Calculated properties

hexagonal ScRh3B2 (P6/mmm) / DFT (r2SCAN) / ħω_p (intraband, unscreened): 4.04 eV / minimum unscreened plasma energy over polarizations: 3.53 eV / lowest volume plasmon energy Ep: 17.63 eV / localised surface plasmon Q factor (−ε1/ε2) for 633 nm light: 0.01 / opaque-surface solar absorptance α_sol: 48 % / luminous transmittance T_lum for a 10 nm thin film: 30 %